First-principles data

Crystal & System & Functional & Remark & Resonance frequency for phonon scattering [THz] \\
\hline
4H-SiC & titanium substituting for silicon, 4H phase, silicon k position, uncharged & HSE06 (partly with r²SCAN force constants) + T-matrix & not checked against measurements; from a small supercell, whose images affect the defect strongly & 6.2 \\